At the DFT (r2SCAN) level, an O atom (bonded to 3 In and 1 Ga; 3.60 Å from the defect) at interstitial H (charge -1; as a hydroxyl; nearest metals Ga at 2.4 Å, Zn at 2.7 Å, In at 2.7 Å, Ga at 2.9 Å and Ga at 3.0 Å) in amorphous InGaZnO4 (a-InGaZnO4) (remark: such values missed their lab check; a learned potential made the glass; metals trap two of the electrons, and in HSE06 such forms are almost never as stable as charge +1; includes a lasting rearrangement of the glass) shows a quadrupole coupling C_Q of ¹⁷O of 2.81 MHz and a field-gradient asymmetry η of 0.59.